AgScSe2 in I-42d, tetragonal by hybrid DFT (HSE06) => volume 28.0 Å³ per atom
InAlN2 in P3m1, trigonal, uniaxial [1-100] strain of +1.6% by DFT (r2SCAN) => volume 13.0 Å³ per atom
IrRu3 in P63/mmc, hexagonal by SevenNet-l3i5 (machine-learned potential) => volume 14.1 Å³ per atom
Ba4Zn2As3P in Cm, monoclinic by MACE-MPA-0 (machine-learned potential) => volume 30.5 Å³ per atom